At the r2SCAN level, a (010) film of AgOF (about 10 Å thick (on the ordered crystal's own axes)) (remark: doubtful: the cell's symmetry or starting geometry may have kept it from a lower structure) shows an ionization energy of 5.70 eV.

According to PBEsol, Co replacing Ag ($\mathrm{Co_{Ag}}$) in orthorhombic AgAlO$_{2}$ (1 out of 8) has a substitution energy of 0.86 eV.